Crystal	Case	Functional	Remark	Result
elementary step MoO2Br2* + Si* → MoO2Br* + SiBr* on Mo(110)	-	harmonic transition-state theory on rev-vdW-DF2	this method missed its lab check on barriers; a lower path, on which other bonds change too, may exist	200 °C forward rate constant per site at unit coverages, log10(k/s⁻¹) -0.3; 300 °C forward rate constant per site at unit coverages, log10(k/s⁻¹) 1.9; 400 °C forward rate constant per site at unit coverages, log10(k/s⁻¹) 3.5; 300 °C reverse rate constant per site at unit coverages, log10(k/s⁻¹) 8.7
the reaction TiCl* → Ti* + Cl* on Al-terminated γ-TiAl(110)	-	harmonic transition-state theory on rev-vdW-DF2	this method missed its lab check on barriers	log10 k_fwd (s⁻¹) at 200 °C 2.1; log10 k_fwd (s⁻¹) at 300 °C 3.9; log10 k_fwd (s⁻¹) at 400 °C 5.1; 300 °C reverse rate constant per site at unit coverages, log10(k/s⁻¹) 11.9
dissociation of adsorbed CHCHCHCHC into adsorbed CCHCHCHC and H on Ir(211)	-	harmonic transition-state theory on RPBE//rev-vdW-DF2	-	log10 k_fwd (s⁻¹) at 200 °C 10.7; log10 k_fwd (s⁻¹) at 300 °C 11.3; log10 k_fwd (s⁻¹) at 400 °C 11.7; 300 °C reverse rate constant per site at unit coverages, log10(k/s⁻¹) 9.3
elementary step CH3CCH* → CH3CC* + H* on the Si-terminated (011) surface of PtSi (axes b < a < c)	-	harmonic transition-state theory on rev-vdW-DF2	this method missed its lab check on barriers	log10 k_fwd (s⁻¹) at 200 °C -5.1; log10 k_fwd (s⁻¹) at 300 °C -1.7; log10 k_fwd (s⁻¹) at 400 °C 0.8; 300 °C reverse rate constant per site at unit coverages, log10(k/s⁻¹) 0.5; common logarithm of the reaction probability per molecule striking the surface from the gas at 300 °C -0.3
reaction Ti(N(CH3)2)(Cp)* → Ti(Cp)* + N(CH3)2* on Al-terminated Al3Ti(110)	-	harmonic transition-state theory on optB88-vdW//rev-vdW-DF2	the same calculation in rev-vdW-DF2 missed its lab check on barriers; the program warned about an electronic state	log10 k_fwd (s⁻¹) at 200 °C 4.0; log10 k_fwd (s⁻¹) at 300 °C 5.6; log10 k_fwd (s⁻¹) at 400 °C 6.7; 300 °C reverse rate constant per site at unit coverages, log10(k/s⁻¹) 4.9
dissociation of adsorbed CH3NHCCH2 into adsorbed CH2CNHCH2 and H on Ni(111)	-	harmonic transition-state theory on RPBE//rev-vdW-DF2	-	log10 k_fwd (s⁻¹) at 200 °C 3.2; log10 k_fwd (s⁻¹) at 300 °C 4.9; log10 k_fwd (s⁻¹) at 400 °C 6.1; 300 °C reverse rate constant per site at unit coverages, log10(k/s⁻¹) 6.4
surface reaction TiF2* + H* → TiF* + HF* on the Si-terminated (111) surface of C54 TiSi2	-	harmonic transition-state theory on RPBE//rev-vdW-DF2	the saddle is only one stage's, and another may be higher; DFT didn't follow the whole path	200 °C forward rate constant per site at unit coverages, log10(k/s⁻¹) -0.9; 300 °C forward rate constant per site at unit coverages, log10(k/s⁻¹) 1.5; 400 °C forward rate constant per site at unit coverages, log10(k/s⁻¹) 3.2; 300 °C reverse rate constant per site at unit coverages, log10(k/s⁻¹) 9.8
dissociation of adsorbed CH2CCC into adsorbed CHCCC and H on Ru(0001)	-	harmonic transition-state theory on RPBE//rev-vdW-DF2	-	log10 k_fwd (s⁻¹) at 200 °C 7.0; log10 k_fwd (s⁻¹) at 300 °C 8.1; log10 k_fwd (s⁻¹) at 400 °C 9.0; 300 °C reverse rate constant per site at unit coverages, log10(k/s⁻¹) 6.8
elementary step CCCCC* + * → CCC* + C2* on Al-terminated RuAl(100)	-	harmonic transition-state theory on r2SCAN+rVV10//rev-vdW-DF2	the same calculation in rev-vdW-DF2 missed its lab check on barriers	log10 k_fwd (s⁻¹) at 200 °C -1.5; log10 k_fwd (s⁻¹) at 300 °C 1.0; log10 k_fwd (s⁻¹) at 400 °C 2.8; 300 °C reverse rate constant per site at unit coverages, log10(k/s⁻¹) 6.8
cyclo[CH(O)CH2CH2CHCHCH2CH2CH]* → cod* + O* on Rh(211)	cod: 1,5-cyclooctadiene	harmonic transition-state theory on optB88-vdW//rev-vdW-DF2	the same calculation in rev-vdW-DF2 missed its lab check on barriers	log10 k_fwd (s⁻¹) at 200 °C 5.7; log10 k_fwd (s⁻¹) at 300 °C 7.1; log10 k_fwd (s⁻¹) at 400 °C 8.1; 300 °C reverse rate constant per site at unit coverages, log10(k/s⁻¹) -0.9
CHNC* dissociation into CH* and CN* on the Co/Si-terminated CoSi(100) surface	-	harmonic transition-state theory on r2SCAN+rVV10//rev-vdW-DF2	the same calculation in rev-vdW-DF2 missed its lab check on barriers; the slab's lower magnetic state isn't used	log10 k_fwd (s⁻¹) at 200 °C 3.3; log10 k_fwd (s⁻¹) at 300 °C 5.1; log10 k_fwd (s⁻¹) at 400 °C 6.4; 300 °C reverse rate constant per site at unit coverages, log10(k/s⁻¹) 1.7
reaction MoHCp2* → MoCp2* + H* on Mo/N-terminated β-Mo2N(001)	-	harmonic transition-state theory on r2SCAN+rVV10//rev-vdW-DF2	the same calculation in rev-vdW-DF2 missed its lab check on barriers	log10 k_fwd (s⁻¹) at 200 °C 10.2; log10 k_fwd (s⁻¹) at 300 °C 10.7; log10 k_fwd (s⁻¹) at 400 °C 11.0; 300 °C reverse rate constant per site at unit coverages, log10(k/s⁻¹) 9.4
elementary step SiCl2F* → SiCl2* + F* on the Ni-terminated (100) surface of δ-Ni2Si (axes b < a < c)	-	harmonic transition-state theory on RPBE//rev-vdW-DF2	-	log10 k_fwd (s⁻¹) at 200 °C 0.4; log10 k_fwd (s⁻¹) at 300 °C 2.6; log10 k_fwd (s⁻¹) at 400 °C 4.1; 300 °C reverse rate constant per site at unit coverages, log10(k/s⁻¹) 7.7
*SiBr3N(CH3)2 → *SiBr2N(CH3)2 + *Br on NbSi2(10-12) (Si-terminated)	-	harmonic transition-state theory on optB88-vdW//rev-vdW-DF2	the same calculation in rev-vdW-DF2 missed its lab check on barriers	log10 k_fwd (s⁻¹) at 200 °C 8.5; log10 k_fwd (s⁻¹) at 300 °C 9.3; log10 k_fwd (s⁻¹) at 400 °C 9.9; 300 °C reverse rate constant per site at unit coverages, log10(k/s⁻¹) -4.0; common logarithm of the reaction probability per molecule striking the surface from the gas at 300 °C -1.9
dissociation of Ta(NH)Cl* into TaNCl* and H* on N-terminated ε-TaN(10-11)	-	harmonic transition-state theory on RPBE//rev-vdW-DF2	-	log10 k_fwd (s⁻¹) at 200 °C 4.2; log10 k_fwd (s⁻¹) at 300 °C 5.7; log10 k_fwd (s⁻¹) at 400 °C 6.8; 300 °C reverse rate constant per site at unit coverages, log10(k/s⁻¹) 0.5
loss of one Cl atom from adsorbed SiBr2Cl2 to the surface, forming SiBr2Cl* and Cl*, on Si-terminated MoSi2(112) in the tetragonal phase	-	harmonic transition-state theory on RPBE//rev-vdW-DF2	the reactant is unbound in this method, so this means little	log10 k_fwd (s⁻¹) at 200 °C 4.8; log10 k_fwd (s⁻¹) at 300 °C 6.4; log10 k_fwd (s⁻¹) at 400 °C 7.5